DFT results

At the ωB97X-D3(BJ) level, the gas-phase formation of Nb(CH3CH2O)F4 and HF from NbF5 and CH3CH2OH by protonolysis shows a length of the newly formed Nb–O bond in the first product of 1.82 Å, a Mayer bond index for the Nb-O bond formed in the first product of 1.11, a Hirshfeld charge of Nb in the first product of 1.09 e, a d(H–F) of the new bond in the second product of 0.93 Å and a Mayer bond order between the newly bonded H and F atoms in the second product of 0.97. According to ωB97X-D3(BJ), the gas-phase ligand exchange Nb(CH3O)5 + Zn(C2H5)2 → Nb(C2H5)(CH3O)4 + Zn(C2H5)(CH3O) has a length of the reacting Nb–O bond in the first reactant of 1.90 Å, a Mayer bond order of the reacting Nb-O bond in the first reactant of 0.96, a Nb Hirshfeld charge (first reactant) of 1.00 e, a reacting Zn-C bond distance in reactant 2 of 1.96 Å, a Mayer bond order of the reacting Zn-C bond in the second reactant of 0.97 and a Hirshfeld charge at the Zn center of the second reactant of 0.48 e.